Simulation summary

When the ionizing electron–molecule collision e + V(SH) → SH + V⁺ + 2e in the gas phase is calculated with CCSD(T)//ωB97X-D3(BJ) (remark: not checked against measurements), the thermochemical threshold energy at 0 K is 9.91 eV.
When the dissociative attachment process e + SeO(OH)2 → O + Se(OH)2⁻ in the gas phase is calculated with PBE0-D3(BJ)//ωB97X-D3(BJ) (remark: not checked against measurements), the thermochemical threshold energy at 0 K is 3.34 eV.
We ran B2GP-PLYP-D3(BJ)//ωB97X-D3(BJ) on dissociative ionization of gaseous RuF2(CO)2 by electron impact to give RuF2(CO) + CO⁺ + 2 e⁻ (remark: not checked against measurements; a ground state's spin is unsure) and found that its thermochemical threshold energy at 0 K is 15.52 eV.
When the gas-phase dissociative electron attachment e⁻ + Me2S2 → SMe⁻ + SMe (parent molecule: dimethyl disulfide) is calculated with r2SCAN-D4//ωB97X-D3(BJ) (remark: not checked against measurements), the thermochemical threshold energy at 0 K is 0.93 eV.